Calculated properties

Al2CS (P-4m2)
functional: r²SCAN
calculated lowest direct band-gap energy E_dir: 1.763 eV

As7In8Sb (R3)
functional: SevenNet-0 (machine-learned potential)
lowest optical phonon frequency at Γ (imaginary shown as negative): 36.60 1/cm